According to r²SCAN+rVV10, the band of the antisymmetric C-H stretch of CH3 bonded to Si (4 modes per cell) at the reacting site after the step O-H* + SiMe3(OMe) → O-SiMe2(OMe)* + CH4 on amorphous SiO2 with 4.1 OH per nm² (1.5 nm² cell) (remark: one small patch, and a learned potential made the glass; the product may have lower forms) has a mean length of the bonds involved in the stretch of 1.094 Å and an interatomic force constant along the bond axis, from the Cartesian Hessian of 30.2 eV/Å².